MgAl₂O₄ (magnesium aluminate) [Fd3̄m, #227], cleavage on the (100) plane, spinel-type, cut at an interplanar gap of 0.90 Å giving O and Mg terminations on the two faces; r2SCAN; largest site magnetic moment with the two halves pulled rigidly apart by 3.6 Å: 0.18 μB
amorphous phase of In-Ga-Zn-O with 2:1:1 cation stoichiometry, O atom (bonded to 1 Ga and 2 Zn; 3.10 Å from the defect) at an O vacancy with one H 2.3 Å away (charge -1; as H on metal; the missing O was bonded to 1 In, 1 Ga and 1 Zn; the metals nearest to the vacant site are Ga at 1.6 Å, In at 1.8 Å, Zn at 2.6 Å, Zn at 2.9 Å and Ga at 3.4 Å); r2SCAN (remark: not checked against measurements; a learned potential made the glass; metals trap two of the electrons, and in HSE06 such forms are almost never as stable as charge +1; without the cell's charged background, about 0.2 eV higher per unit of positive charge; with the core hole its sign may differ); ΔE_B(O 1s, initial state) with respect to the pristine-film O average: -0.42 eV; ΔE_B(O 1s, initial state) with respect to the same site in the defect-free cell: -0.09 eV
I* on Al-terminated RuAl(100) with O preadsorbed at a coverage of 13.0 nm⁻², periodic surface cell of 1.07 square nanometres; r2SCAN+rVV10//rev-vdW-DF2 (remark: the same calculation in rev-vdW-DF2 missed its lab check on clean surfaces; the surface itself rearranges; the layer rearranges into a lower form than its reference; the layer has a lower arrangement that the search missed; may include a further rebuilding of the surface); surface binding energy of the adsorbate, E_b (negative if bound): -2.67 eV
the reaction SiHCl3* → SiCl3* + H* on Ru/Si-terminated CsCl-type RuSi(110) precovered with 2.1 tmm per nm², 0.97 nm² cell, tmm: trimethylenemethane; harmonic transition-state theory on RPBE//rev-vdW-DF2 (remark: a lower path may have been missed; any barrier to entering the layer is left out; may be too fast, as any rise to the separated fragments isn't counted); log10 γ (reaction probability per gas-phase collision with the surface, no blocking by the layer, 300 °C): -10.8
alpha-quartz SiO2 [P3221], Hf on Si's site next to interstitial Li, charge 0, spin 1/2, about C2 symmetry, nucleus: Si with 4 O at 1.60 to 1.63 Å, 3.17 Å from the atom with the most spin, mean of 2 alike; PBEsol on HSE06 geometries (remark: this charge is never the stable one; the isotropic part lacks core polarization); isotropic hyperfine constant a(²⁹Si): 2.28 MHz; b(²⁹Si) (A∥ = a + 2b): 0.24 MHz
elementary step AlH(CH₃)₂* → Al(CH₃)₂* + H* on RhAl(110) (Al/Rh termination, Cl precoverage 5.9 nm⁻²), periodic surface cell of 1.01 square nanometres; harmonic transition-state theory on RPBE//rev-vdW-DF2 (remark: a bond is so stretched that an adsorbate may be little more than its pieces; the layer rearranges into a higher form than its reference, and a lower one may exist; it may split as it lands); log10 k_fwd (s⁻¹) at 200 °C: 12.7; log10 k_fwd (s⁻¹) at 300 °C: 12.8; log10 k_fwd (s⁻¹) at 400 °C: 12.8
interstitial Ag in amorphous Si₃N₄, q = -1, E_F = E_g/2 above the VBM, average of the lowest-energy sites of all cells; HSE06 on r2SCAN geometries (remark: not checked against measurements; a learned potential made the glass; the guest binds to a flaw of the glass in some cells); solution energy relative to a free silver atom: -0.22 eV
monoclinic HfO2 [P21/c], In on Hf's site next to Nb on Hf's site, in its lowest form at each charge; HSE06 (remark: not checked against measurements); relaxation volume at charge +1, Fermi level at the top of the valence band: -0.1 Å3; relaxation volume of the defect with charge +1, electron chemical potential at the CBM: 0.0 Å3
Al(C₂H₅)Cl₂ adspecies on the Al termination of NiAl(100); detailed balance with unit sticking on rev-vdW-DF2 (remark: this method missed its lab check on binding energies); log10 of the thermal desorption rate constant k_des in s⁻¹ at 200 °C: -9.6; log10 of the thermal desorption rate constant k_des in s⁻¹ at 300 °C: -4.9; log10 of the thermal desorption rate constant k_des in s⁻¹ at 400 °C: -1.6
W₂C (ditungsten carbide) [P3̄1m, #162], dissolved Zn, chemical potentials bounded by the elemental phases or spontaneous vacancy formation, competing compounds not considered; RPBE on r2SCAN geometries (remark: the same calculation in r2SCAN missed its lab check); equilibrium activation energy Q for diffusion via W vacancies in the W-rich limit, measured from its lowest-energy site: 4.08 eV; equilibrium activation energy Q for diffusion via W vacancies in the C-rich limit, measured from its lowest-energy site: 4.02 eV
β-Si3N4(0001) with 6.0 NH2 and 6.0 NH per nm², etch step (*N)SiF3 + HF(g) + HF(g) → *NH + HF(g) + SiF4(g) (HF breaking the last Si-N back bond, with a second HF as the proton's relay; once the site has reacted with 2 HF; the site also has a dative bond), 1.50 nm² cell; rev-vdW-DF2//r2SCAN+rVV10 (remark: r2SCAN+rVV10 missed its lab check on barriers; a higher saddle may lie on the way; a lower path may exist; other bonds change too; the reference surface relaxed to a lower form; the saddle covers only a later part of the step); activation energy E_a, referenced to the adsorbed state: 2.08 eV
Si(100)-(2×1), with one Cl on each dimer atom, after 3.4 exchanges per nm² of Cl for F, one impact of a neutral 25 eV Ar atom, incident along the normal, aimed at a point 0.1 Å from the highest Si atom, on a line that passes 0.58 Å from F 1.5 Å above the top and 0.10 Å from Si at the top, slab at 0 K, depths below the host's highest atom, negative above it; r2SCAN molecular dynamics (remark: one trajectory, not a mean); kinetic energy of the substrate at t = 343 fs: 7.67 eV; kinetic energy of the substrate at t = 469 fs: 5.55 eV
Na adatom on Ni(100); RPBE; nearest-neighbor Ni distance at the saddle point of the minimum-barrier hop: 2.81 angstrom; adatom height at the transition state of the easiest hop, relative to the clean surface's outermost atom: 2.46 angstrom; Bader charge at the saddle point of the lowest-barrier hop: 0.80 e; absolute Hirshfeld spin moment of the adatom at the saddle point of the easiest hop: 0.05 μB
hydroxylated (0001) surface of wurtzite ZnO with 5.6 bridging OH groups per nm², B atom (bonded to 3 Cl, and to O of the surface) of intact adsorbed BCl3, coverage = 0.92/nm2; PBEsol ΔSCF on r2SCAN+rVV10 geometries (remark: not checked against measurements; the slab has an unscreened polarization field; at best metastable, as a reacted form is lower; a bond of the surface opens); B 1s XPS peak shift in binding energy, referenced to B with 3 bonded Cl neighbours in BCl₃ vapour: -4.56 eV
Mo(110)/BCC Ta(110) coincidence interface doped with V, one solute atom per 0.63 nm², with Ta strained 1.1% and 1.1% to fit a 9:8 surface-cell match at 19.5° rotation; RPBE (remark: the same calculation in r2SCAN missed its lab check; an idealized interface, with no sites tried inside the Ta; an atom of the conductor has entered the other material); change in Griffith work of interfacial separation per solute atom (Rice-Wang, negative if embrittling), solute on the tantalum fracture surface: 1.19 eV
Mg-decorated Σ7(321)/[1̄11] STGB in bcc-Mo, on Mo sites, solute coverage 5.38 atoms/nm²; LAK + Landauer transport (remark: the same calculation in r2SCAN missed its lab check on pure metals' clean boundaries; the solute changed the boundary's structure; may not be converged); Δγ_GB (specific resistance change from the clean GB): 0.318 fΩ m²; resistance–area product (RA): 1.12 fΩ m²; 1 − T̄ (T̄ = mean electron transmission probability): 56.2 %; area-normalised Landauer conductance, G/A: 0.5019 ×10¹⁵ S/m²
Pca2₁ ZrO₂ with 12.5% Ti on the cation sites, (001) film biaxially strained by 0%, one Zr₂₈Ti₄O₆₄ SQS, P reversal in 32 f.u., lowest path found, path unconstrained; r2SCAN+rVV10; volume per cation at the transition state: 33.52 Å3; calculated VBM–CBM gap (at the transition state): 3.6 eV
amorphous Ga₂O₃, Ga atom (bonded to 5 O at 1.89 to 2.01 Å), quenched, defect-free, sample ID 5; HSE06 on r2SCAN geometries (remark: such values missed their lab check; a learned potential made the glass); nuclear quadrupole coupling constant C_Q of ⁷¹Ga: 6.5 MHz
SiI2CH3 adsorbed on Sc/Si-terminated ScSi(010) (axes c < a < b); r2SCAN+rVV10//rev-vdW-DF2 (remark: the same calculation in rev-vdW-DF2 missed its lab check; some starts fell apart, so it may be short-lived); E_form using CH₄, SiH₄, HI and H₂ gases as references: -3.72 eV
interstitial hydrogen near the SiO₂/Si(001) heterointerface, d = 0.4 Å from interface 1 into the a-SiO₂, q = +1: bonded to 1 O, q = -1: bonded to 1 Si, Fermi level at the valence-band maximum of Si, relative to H₂ molecules; HISS (remark: one site in one model; not checked against measurements); formation energy for a defect charge of +1: 0.41 eV; formation energy for a defect charge of -1: 2.55 eV
4H-silicon carbide [P6₃mc, #186], H at an interstitial site adjacent to Ga on the Si site, 4H phase, q = 0, Si lattice site with 4 Si–C distances of 1.89–1.90 Å; r2SCAN; net Bader charge of one silicon atom located 3.3 Å from the centre of the defect: 2.77 e; Si Bader charge (mean of 2 atoms, 3.4 Å from defect centre): 2.79 e; Si Bader charge (mean of 2 atoms, 3.6 Å from defect centre): 2.77 e; net Bader charge of one carbon atom located 5.1 Å from the centre of the defect: -2.78 e
pristine Cu(110), ordered monolayer of the phosphonic acid C6H7O3P (R-PO(OH)2 → RPO3H* + ½ H2, R = phenyl), areal density 3.19 nm⁻², 2-molecule supercell; r2SCAN+rVV10 on rev-vdW-DF2 geometries (remark: this kind of calculation missed its lab check; such changes were mostly too negative; a thicker slab binds a little more weakly); Φ_coated − Φ_uncoated: -1.19 eV
2H-aluminum nitride, H at an interstitial site adjacent to a vacant N site, Cs-symmetric defect, net charge -2; RPBE at r2SCAN's lattice; average distance between the defect H atom and 2 neighboring Al atoms: 1.634 angstrom
germanium-I, S-vacancy complex, total magnetic moment 1 μB for q = -1 and 0 μB for q = -2; HSE06 (remark: less sure for a partly filled level; depends on the cell's size; such values missed their lab check); E_rel (q = -1, from the q = -2 geometry): 0.05 eV; S_HR in charge state -1, from the geometry of charge state -2: 4.4; effective phonon energy at charge -1, -1/-2 configuration coordinate: 12 meV; E_rel (q = -2, from the q = -1 geometry): 0.06 eV; S_HR in charge state -2, from the geometry of charge state -1: 4.5; effective phonon energy at charge -2, -1/-2 configuration coordinate: 14 meV
HfZrO4 [Pc], Sr on Hf's site next to interstitial H, polar orthorhombic phase, Hf and Zr in alternate (001) planes, charge 0, spin 1/2, about C1 symmetry, nucleus: Hf with 7 O at 2.03 to 2.25 Å, 2.09 Å from the atom with the most spin; r2SCAN on HSE06 geometries (remark: this charge is never the stable one); site spin magnetisation (Voronoi-cell integration): -0.012 electrons
clean InP(110) surface, reaction Te(C2H5)2(g) → TeC2H5* + C2H5* (dissociative adsorption; TeC2H5 goes to the In atom and C2H5 to the P atom) at two bonded surface atoms (bare In and bare P), computational cell spanning 1.47 nm^2; r2SCAN+rVV10 (remark: not checked against measurements); ΔE_ads of the pre-reaction complex (negative when bound): -1.45 eV; ΔE_rxn (separated reactants → product): -1.80 eV
amorphous Ga-Zn mixed oxide with a molar Ga-to-Zn ratio of 2:1, Ga atom (bonded to 4 O; 3.59 Å from the defect) at an O vacancy holding one H (charge +1; as H on metal; the missing O was bonded to 2 Ga and 1 Zn; nearest metals Ga at 1.6 Å, Zn at 2.4 Å, Ga at 2.4 Å, Ga at 3.1 Å and Ga at 3.1 Å); r2SCAN (remark: such values missed their lab check; a learned potential made the glass); nuclear quadrupole coupling constant C_Q of ⁷¹Ga: 10.7 MHz; quadrupolar asymmetry parameter η_Q: 0.89
Pca2₁ Hf₀.₅Zr₀.₅O₂ with Ga on 3.12% and P on 3.12% of the cation sites, σ = 0, single SQS configuration, Hf₁₅Zr₁₅GaPO₆₄; LDA (remark: not checked against measurements); a-axis length: 5.207 angstrom; lattice constant b: 4.991 angstrom; lattice parameter c: 5.015 angstrom
amorphous Ga-Zn mixed oxide with a molar Ga-to-Zn ratio of 1:1, O atom (neighbours Ga at 1.82 Å (which has 4 O), Zn at 1.93 Å (4 O), Zn at 1.97 Å (3 O); 3.02 Å from the defect) at interstitial H (charge -1; as H on metal; nearest metals Zn at 1.6 Å, Zn at 1.8 Å, Ga at 2.8 Å, Zn at 2.9 Å and Zn at 2.9 Å); r2SCAN (remark: not checked against measurements; a learned potential made the glass; usually not the lowest form at this charge; without the cell's charged background, about 0.2 eV higher per unit of positive charge; with the core hole its sign may differ); ΔE_B(O 1s, initial state) with respect to the pristine-film O average: -0.51 eV; ΔE_B(O 1s, initial state) with respect to the same site in the defect-free cell: -0.97 eV
gaseous butylamine (BuNH2), C atom (bonded to 3 H and C), gas phase, single molecule; all-electron r2SCAN ΔSCF on r2SCAN+rVV10 geometries; C 1s XPS peak shift in binding energy, referenced to C with 4 bonded H neighbours in CH₄ vapour: -0.29 eV
Ge dangling bond with mixed back-bonding (two Si, one Ge) near SiO₂-covered relaxed Si₀.₂₅Ge₀.₇₅(001), 1.4 Å into the Si0.25Ge0.75 from interface 1, total charge 0, reaction: Ge• + NH3 → Ge-NH2 + H; r2SCAN+rVV10 (remark: one path at one site in one model; the released atom ends up bonded, not free; an end point may not be fully relaxed; the path dips below its start; not checked against measurements); E_IS − E(DB⁰) − E(NH₃, gas): -0.11 eV
Si0.5Ge0.5(100), with OH on each dimer's Si and H on its Ge, on alternate sides of the row, C atom (in C5H2F6O2; bonded to O and 2 C, and to Ge of the surface) of reacted hexafluoroacetylacetone (enol) (inserted into a surface Ge-Si bond), coverage 0.82 per nm²; HSE06 ΔSCF on r2SCAN+rVV10 geometries (remark: its lab check passed, but had no case like this; one random arrangement of the alloy; other products may be lower); C 1s binding energy (referenced to the vacuum level of the adsorbate-free surface, calibrated to one measured line): 291.29 eV